Within r2SCAN, Zr2SbS [R3m] is found to have a 3p orbital population per S atom (occupied states) of 4.4 and a normalized first moment of the occupied S 3p projected density of states about EF of -6.46 eV.